Sb3AsS6 in Pmc21 / r²SCAN and r²SCAN+rVV10 / static permittivity: 79.3
monoclinic CrF6MnSb in C2/c / r²SCAN+U and HSE06 / static permittivity: 12.3
monoclinic lead copper oxide PbCu2O2 in C2/c / r2SCAN / static permittivity: 16.6
orthorhombic AgAlSSe in I212121 / r2SCAN / static permittivity: 8.2
RbZnPO4 in P21 / r2SCAN / static permittivity: 7.2
tetragonal C12H16AgBF4N4O2 in P-4 / r²SCAN and r²SCAN+rVV10 / static permittivity: 3.9
K2CoO2 in P21/c / r²SCAN+U and HSE06 / static permittivity: 6.6
monoclinic gallium iodide Ga2I3 in P21/c / r²SCAN and r²SCAN+rVV10 / static permittivity: 22.7
Ba3YRu2O9 in P63/mmc / r²SCAN and HSE06 / static permittivity: 24.3
tetragonal silver manganese indium selenide AgMn2InSe4 in I-42m / r²SCAN+rVV10 and HSE06 / static permittivity: 8.7
Ba2MgF6 in I4/mmm / r2SCAN / static permittivity: 12.5
InO in I4/mmm / r2SCAN / static permittivity: 10.2
triclinic Ba3N8O8Si8Sr in P1 / r2SCAN / static permittivity: 11.0
monoclinic barium zirconium vanadium oxide Ba3Zr2VO9 in C2/m / r²SCAN+U and HSE06 / static permittivity: 61.7
trigonal zinc oxide ZnO in P3m1 / r2SCAN / static permittivity: 9.2; vs experiment: ZnO (P63mc): static permittivity = 8.84
trigonal MoS2Se4W2 in P3m1 / r²SCAN and r²SCAN+rVV10 / static permittivity: 11.4